Simulation summary

Task: estimate the the study of doping limits (r²SCAN, against HSE06's band edges) result for wurtzite-derived Mg2PN3.
Answer: n-type doping limit below the conduction-band bottom 1.31 eV and p-type doping limit above the valence-band top -0.01 eV

Q: What does the study of doping limits (r²SCAN, against HSE06's band edges) give for ReP4 [P-1, triclinic]?
A: The n-type doping limit below the conduction-band bottom is -1.00 eV and the p-type doping limit above the valence-band top is -1.51 eV.

Q: What does the study of doping limits (r²SCAN, against HSE06's band edges) give for ZnSnAsP [I212121, orthorhombic]?
A: The n-type doping limit below the conduction-band bottom is -0.06 eV and the p-type doping limit above the valence-band top is -0.10 eV.

Q: What does the study of doping limits (r²SCAN, against HSE06's band edges) give for SrCeN2 [R-3m, rhombohedral]?
A: The n-type doping limit below the conduction-band bottom is -0.09 eV, the p-type doping limit above the valence-band top is 1.11 eV and the lower doping limit is -0.09 eV.

Task: estimate the the study of doping limits (r²SCAN, against HSE06's band edges) result for BeZnSi2P4 [I-4, tetragonal].
Answer: n-type doping limit below the conduction-band bottom -0.11 eV, p-type doping limit above the valence-band top 0.10 eV and higher doping limit 0.10 eV

Task: estimate the the study of doping limits (r²SCAN, against HSE06's band edges) result for beta-MoSi2.
Answer: n-type doping limit below the conduction-band bottom 0.261 eV and p-type doping limit above the valence-band top -1.76 eV

Task: estimate the the study of doping limits (r²SCAN, against HSE06's band edges) result for CsNdS2 [P63/mmc, hexagonal].
Answer: n-type doping limit below the conduction-band bottom -0.97 eV and p-type doping limit above the valence-band top 0.10 eV

Q: What does the study of doping limits (r²SCAN, against HSE06's band edges) give for Ag4CdGe2S7 [Cc, monoclinic]?
A: The n-type doping limit below the conduction-band bottom is 0.69 eV and the p-type doping limit above the valence-band top is 0.43 eV.